* wurtzite gallium mononitride, vacancy-In pair (VGa–InGa), charge 0, spin 3/2, about Cs symmetry, nucleus: Ga with 4 N at 1.92 to 1.95 Å, 3.88 Å from the atom with the most spin, mean of 2 alike: DFT-HSE06 (remark: the isotropic part lacks core polarization) ⁶⁹Ga A-tensor eigenvalue of least magnitude -33.0 MHz, middle principal value of A(⁶⁹Ga) by magnitude -33.5 MHz, largest-magnitude principal value of the ⁶⁹Ga hyperfine tensor -34.1 MHz
* β-gallium sesquioxide in C2/m, In-Be pair (InGa–BeGa), charge 0, spin 1/2, on the Ga site with 4 O at a mean 1.84 Å and the Ga site with 6 O at a mean 2.00 Å, about C1 symmetry, nucleus: Ga with 4 O at 1.83 to 1.87 Å, 3.15 Å from the atom with the most spin: DFT-HSE06 (remark: the isotropic part lacks core polarization) ⁶⁹Ga A-tensor eigenvalue of least magnitude -6.21 MHz, middle principal value of A(⁶⁹Ga) by magnitude -7.59 MHz, largest-magnitude principal value of the ⁶⁹Ga hyperfine tensor -7.80 MHz
* zinc-blende gallium monoarsenide, S-Ga pair (SAs–GaAs), charge +1, spin 1, about Cs symmetry, nucleus: Ga with 3 As at 2.44 to 2.47 Å and 1 Ga at 2.52 Å, 2.52 Å from the atom with the most spin: DFT-HSE06 (remark: the ground state is unsure; the isotropic part lacks core polarization) ⁶⁹Ga A-tensor eigenvalue of least magnitude 96.5 MHz, middle principal value of A(⁶⁹Ga) by magnitude 98.2 MHz, largest-magnitude principal value of the ⁶⁹Ga hyperfine tensor 172 MHz